r2SCAN+U predicts that the (100) surface of Mn(PO4)F [P-1] (ending in half a plane of Mn over F) has a moment within spheres of topmost atoms (Mn) of 3.16 μB.
r2SCAN meta-GGA gives the (123) In6Sc5Zr surface [No. 71] (top layer In6Sc5Zr, then In6Sc5Zr) a moment within spheres of topmost atoms (Sc) of 0.39 μB and a moment within spheres of topmost atoms (Zr) of 0.69 μB.
r2SCAN+U gives the (011) Ba2CrO4 surface [No. 14] (top layer O, then O and Ba) a moment within spheres of topmost atoms (Cr) of 1.47 μB.
r2SCAN meta-GGA gives the (010) AlO4Ru surface [No. 14] (top layer 2 O, then AlRu) a moment within spheres of topmost atoms (Ru) of 1.24 μB.
r2SCAN+U predicts that the (100) FeMnO8P2 surface [No. 31] (top layer 2 O, then MnFeP2O4) has a moment within spheres of topmost atoms (Mn) of 3.27 μB and a moment within spheres of topmost atoms (Fe) of 3.89 μB.
r2SCAN meta-GGA gives the (010) surface of DyMnB4 [Pbam] (ending in 2 B over Dy) (remark: 4f moments left out) a moment within spheres of topmost atoms (Mn) of 2.18 μB.
r2SCAN meta-GGA gives the (010) Al8Fe2La surface [No. 55] (top layer Al, then LaAl) a moment within spheres of topmost atoms (Fe) of 2.05 μB.
r2SCAN+U gives the (010) MoO4Ta surface [No. 65] (top layer O, then TaMoO2) a moment within spheres of topmost atoms (Mo) of 1.64 μB.